crystal & space group & case & theory & wavenumber of the lowest-lying optical phonon at the Brillouin zone centre (negative if imaginary) [cm^-1] \\
\hline
quaternary Heusler MnCoNiSn & - & - & GGA-PBEsol & 177.2 \\
ZrHfZn4 & F-43m & on the lattice of ZrTiZn4 & GGA-PBEsol & 110.8 \\
CuGePSe & R3m & - & GGA-PBEsol & 59.81 \\
Rb2Cu2HfS4 & C222 & +3% uniaxial strain along [001] & HSE & 41.75 \\